Calculated properties

[DFT-r2SCAN] excess sulfur atom in a-Ti₃₅Al₁₅N₅₀, in one cell, at the highest saddle of the easiest endless path, with nearby atoms Al 2.25, Al 2.33, Ti 2.34, Ti 2.58, Ti 2.79 Å away, without zero-point energy (remark: not checked against measurements; one hop may have a higher saddle; for H in metallic glasses such barriers are mostly above the measured ones; a learned potential made the glass): overall activation barrier per atom for permeation from triplet S₂ in the gas phase = 0.94 eV